{"formula": "pristine (-111) facet of monoclinic-phase ZrO2", "case": "ordered monolayer of the sulfonic acid C4H10O3S (R-SO3H → RSO3* + H*, R = butyl, H* on a surface anion), molecules packed at 4.51 per nm², 2 to a cell", "xc": "r2SCAN+rVV10 on rev-vdW-DF2 geometries", "remark": "not checked against measurements", "grafting energy per molecule from the vapour onto the ungrafted surface (favourable when negative) [eV]": -2.79}
{"formula": "pristine Rh(111)", "case": "ordered monolayer of the phosphonic acid C11H26NO3P (R-PO(OH)2 → RPO3H* + ½ H2, R = 11-aminoundecyl), molecules packed at 4.02 per nm², 1 to a cell", "xc": "rev-vdW-DF2", "remark": "not checked against measurements", "grafting energy per molecule from the vapour onto the ungrafted surface (favourable when negative) [eV]": -2.45, "reaction energy per unit area relative to the uncoated surface and gas-phase molecules (negative = favorable) [eV/nm²]": -9.8, "bare-surface work function Φ_0 [eV]": 5.46}
{"formula": "uncoated AlN(10-10) substrate", "case": "ordered monolayer of C6H6O (R-OH → RO* + H*, R = phenyl, H* on a surface anion), molecules packed at 3.24 per nm², 1 to a cell", "xc": "r2SCAN+rVV10 on rev-vdW-DF2 geometries", "remark": "not checked against measurements", "grafting energy per molecule from the vapour onto the ungrafted surface (favourable when negative) [eV]": -4.17}
{"formula": "pristine Ta(110)", "case": "ordered monolayer of the sulfonic acid C6H6O3S (R-SO3H → RSO3* + ½ H2, R = phenyl), molecules packed at 3.72 per nm², 2 to a cell", "xc": "optB88-vdW on rev-vdW-DF2 geometries", "remark": "not checked against measurements; a ring has leant over, and binds through its carbons", "grafting energy per molecule from the vapour onto the ungrafted surface (favourable when negative) [eV]": -3.66}
{"formula": "bare rutile GeO2(110)", "case": "ordered monolayer of the amine C6H7N (R-NH2 → RNH2*, R = phenyl), molecules packed at 2.8 per nm², 1 to a cell", "xc": "BEEF-vdW on rev-vdW-DF2 geometries", "remark": "not checked against measurements; sensitive to the slab's thickness", "grafting energy per molecule from the vapour onto the ungrafted surface (favourable when negative) [eV]": -1.43}
{"formula": "pristine Au(111)", "case": "ordered monolayer of the carboxylic acid C13H23F3O2 (R-COOH → RCOO* + ½ H2, R = 12,12,12-trifluorododecyl), molecules packed at 3.43 per nm², 1 to a cell", "xc": "optB88-vdW on rev-vdW-DF2 geometries", "remark": "not checked against measurements; without the herringbone reconstruction", "grafting energy per molecule from the vapour onto the ungrafted surface (favourable when negative) [eV]": -1.18}
{"formula": "bare GaN(10-10)", "case": "ordered monolayer of the carboxylic acid C12H22O2 (R-COOH → RCOO* + H*, R = undec-10-enyl, H* on a surface anion), 3.04 molecules per nm², 1 per cell", "xc": "rev-vdW-DF2", "remark": "not checked against measurements", "grafting energy per molecule from the vapour onto the ungrafted surface (favourable when negative) [eV]": -4.18, "reaction energy per unit area relative to the uncoated surface and gas-phase molecules (negative = favorable) [eV/nm²]": -12.7}
{"formula": "pristine Ni(111)", "case": "ordered monolayer of the phosphonic acid C8H19O3P (R-PO(OH)2 → RPO3* + H2, R = octyl), molecules packed at 4.81 per nm², 1 to a cell", "xc": "optB88-vdW on rev-vdW-DF2 geometries", "remark": "not checked against measurements", "grafting energy per molecule from the vapour onto the ungrafted surface (favourable when negative) [eV]": -1.71}
{"formula": "pristine W(110)", "case": "ordered monolayer of the phosphonic acid C7H9O3P (R-PO(OH)2 → RPO3H* + ½ H2, R = benzyl), molecules packed at 4.72 per nm², 2 to a cell", "xc": "optB88-vdW on rev-vdW-DF2 geometries", "remark": "not checked against measurements", "grafting energy per molecule from the vapour onto the ungrafted surface (favourable when negative) [eV]": -3.26}
{"formula": "pristine (001) facet of monoclinic-phase HfO2", "case": "ordered monolayer of the carboxylic acid C12H22O2 (R-COOH → RCOO* + H*, R = undec-10-enyl, H* on a surface anion), molecules packed at 3.79 per nm², 1 to a cell", "xc": "optB88-vdW on rev-vdW-DF2 geometries", "remark": "not checked against measurements; the surface may rebuild to a lower form; includes a rearrangement of the surface", "grafting energy per molecule from the vapour onto the ungrafted surface (favourable when negative) [eV]": -3.64}
{"formula": "bare Al(111)", "case": "ordered monolayer of the alkyne C8H6 (R-C≡CH → RCC* + ½ H2, R = phenyl), 4.84 molecules per nm², 2 per cell", "xc": "r2SCAN+rVV10 on rev-vdW-DF2 geometries", "remark": "not checked against measurements; a thicker slab binds a little more weakly", "grafting energy per molecule from the vapour onto the ungrafted surface (favourable when negative) [eV]": -0.91}
{"formula": "anatase-type TiO2 with a clean exposed (101) plane", "case": "ordered monolayer of the carboxylic acid C12H24O3 (R-COOH → RCOO* + H*, R = 11-hydroxyundecyl, H* on a surface anion), molecules packed at 2.58 per nm², 1 to a cell", "xc": "BEEF-vdW on rev-vdW-DF2 geometries", "remark": "not checked against measurements", "grafting energy per molecule from the vapour onto the ungrafted surface (favourable when negative) [eV]": -1.70}
{"formula": "bare Ga2O3(010) in its β phase", "case": "ordered monolayer of the phosphonic acid C12H27O3P (R-PO(OH)2 → RPO3H* + H*, R = dodecyl, H* on a surface anion), molecules packed at 1.46 per nm², 1 to a cell", "xc": "r2SCAN+rVV10 on rev-vdW-DF2 geometries", "remark": "not checked against measurements; the uncoated surface has a lower, rebuilt form; protons moved, so the layer isn't quite the equation's product", "grafting energy per molecule from the vapour onto the ungrafted surface (favourable when negative) [eV]": -5.51}
{"formula": "pristine Ag(111)", "case": "ordered monolayer of the phosphonic acid C18H39O3P (R-PO(OH)2 → RPO3* + H2, R = octadecyl), molecules packed at 4.63 per nm², 1 to a cell", "xc": "optB88-vdW on rev-vdW-DF2 geometries", "remark": "not checked against measurements", "grafting energy per molecule from the vapour onto the ungrafted surface (favourable when negative) [eV]": -1.84}
{"formula": "bare WC(0001), ending in W", "case": "ordered monolayer of the phosphonic acid C12H27O3P (R-PO(OH)2 → RPO3H* + ½ H2, R = dodecyl), molecules packed at 3.9 per nm², 2 to a cell", "xc": "rev-vdW-DF2", "remark": "not checked against measurements", "grafting energy per molecule from the vapour onto the ungrafted surface (favourable when negative) [eV]": -3.65, "reaction energy per unit area relative to the uncoated surface and gas-phase molecules (negative = favorable) [eV/nm²]": -14.2, "bare-surface work function Φ_0 [eV]": 5.16}
{"formula": "bare rutile SnO2(110)", "case": "ordered monolayer of the amine C18H39N (R-NH2 → RNH2*, R = octadecyl), molecules packed at 3.11 per nm², 2 to a cell", "xc": "r2SCAN+rVV10 on rev-vdW-DF2 geometries", "remark": "not checked against measurements; sensitive to the slab's thickness", "grafting energy per molecule from the vapour onto the ungrafted surface (favourable when negative) [eV]": -3.43}